DFT results

Within AM05, ordered Nb2.5Ta0.5Ir [No. 115] is found to have an electronic density of states near the Fermi level (within about 0.2 eV) of 0.636 states/eV per atom. Au7Si [No. 225] was studied in r2SCAN (remark: without LO-TO splitting), where its highest-frequency Γ mode without LO–TO splitting equals 152 1/cm. Within PET-OMAD-S (machine-learned potential), Pd7Pb [I4/mmm] is found to have a lowest Γ-point phonon frequency excluding acoustic modes (imaginary reported as negative) of 85.30 1/cm. Cs2WO4 [I-42m] was studied in HSE12, where its calculated direct band gap equals 6.077 eV, its polycrystalline shear modulus in the Voigt-Reuss-Hill approximation equals 2.37 GPa, its isotropic Young's modulus in the Voigt–Reuss–Hill (VRH) scheme equals 6.76 GPa, its stiffness matrix element C11 equals 21.15 GPa, its stiffness matrix element C12 equals 13.94 GPa and its stiffness matrix element C13 equals 12.20 GPa. Within PBEsol, YLuCuO2 [No. 107] (remark: without LO-TO splitting) is found to have a highest-frequency Γ mode without LO–TO splitting of 552 1/cm. Within LDA, Ba4As [No. 221] is found to have a cell volume per atom of 51 A^3/atom. Hf2TiSb [P4/mmm] was studied in WC, where its electronic density of states near the Fermi level (within about 0.2 eV) equals 1.342 states/eV per atom, its Fermi velocity averaged over the Fermi surface equals 2.190 10⁵ m/s, its degree of spin polarisation around EF equals -8.06 % and its largest local magnetic moment (spin contribution) equals 0.177 μ_B. Within B1WC, ordered In0.8Al0.2N [No. 44] (+2.4% [010] uniaxial strain) is found to have a calculated direct band gap of 0.946 eV. LiLaSe2 [R-3m] was studied in SevenNet-l3i5 (machine-learned potential), where its cell volume per atom equals 26 A^3/atom. SrCuPb [I41md] was studied in r2SCAN+SOC, where its cell volume per atom equals 28 A^3/atom. Within LDA, CoAgSn2 [No. 164] is found to have a calculated energy gap of 0.0 eV. Within PET-MAD-S 1.6 (machine-learned potential), Cs2LiTlCl6 [Fm-3m] is found to have a cell volume per atom of 28 A^3/atom.